harmonic transition-state theory on r2SCAN+rVV10//rev-vdW-DF2 run on MoO2Cl2* → MoOCl2* + O* on Mo(110) precovered with 10.7 H/nm², 1.12 nm² cell (remark: the same calculation in rev-vdW-DF2 missed its lab check on clean surfaces' barriers; the layer rearranges into a higher form than its reference, and a lower one may exist; it may split as it lands; may be too fast, as any rise to the separated fragments isn't counted) finished: log10(kf/s⁻¹) at 200 °C = 10.7, log10(kf/s⁻¹) at 300 °C = 11.2, log10(kf/s⁻¹) at 400 °C = 11.5
harmonic transition-state theory on rev-vdW-DF2 run on the reaction SiF(CH3)3* → SiF(CH3)2* + CH3* on Ir(111) (remark: this method missed its lab check on barriers) finished: log10(kf/s⁻¹) at 200 °C = 0.5, log10(kf/s⁻¹) at 300 °C = 2.3, log10(kf/s⁻¹) at 400 °C = 3.6, log10(k_rev/s⁻¹) at 300 °C, per site at unit coverages = -4.2, log10 of the probability of reaction per surface impingement from the gas at 300 °C = -9.4
harmonic transition-state theory on r2SCAN+rVV10//rev-vdW-DF2 run on the reaction CHCOH* → CCOH* + H* on Ru(10-11) (remark: the same calculation in rev-vdW-DF2 missed its lab check on barriers) finished: log10(kf/s⁻¹) at 200 °C = 7.8, log10(kf/s⁻¹) at 300 °C = 8.8, log10(kf/s⁻¹) at 400 °C = 9.5, log10(k_rev/s⁻¹) at 300 °C, per site at unit coverages = 5.2, log10 of the probability of reaction per surface impingement from the gas at 300 °C = 0.0
harmonic transition-state theory on rev-vdW-DF2 run on HCO* decomposition to CH* + O* over Co/Si-terminated CoSi(100) with 13.7 atoms/nm² of predeposited silicon, 1.17 nm² cell (remark: this method missed its lab check on clean surfaces' barriers; the surface itself rearranges; the barrier may be far too high, as the path may not begin at the reactant's lowest pose) finished: log10(kf/s⁻¹) at 200 °C = -1.4, log10(kf/s⁻¹) at 300 °C = 1.2, log10(kf/s⁻¹) at 400 °C = 3.0
harmonic transition-state theory on optB88-vdW//rev-vdW-DF2 run on CCHCHCCHCO* → CHCCHCHC* + CO* on Rh(211) (remark: the same calculation in rev-vdW-DF2 missed its lab check on barriers) finished: log10(kf/s⁻¹) at 200 °C = 7.0, log10(kf/s⁻¹) at 300 °C = 8.2, log10(kf/s⁻¹) at 400 °C = 9.0, log10(k_rev/s⁻¹) at 300 °C, per site at unit coverages = 0.0
harmonic transition-state theory on rev-vdW-DF2 run on SiFI* → SiI* + F* on the Si-terminated (10-11) surface of hexagonal MoSi2 (remark: this method missed its lab check on barriers; the surface itself rearranges) finished: log10(kf/s⁻¹) at 200 °C = 7.2, log10(kf/s⁻¹) at 300 °C = 8.1, log10(kf/s⁻¹) at 400 °C = 8.7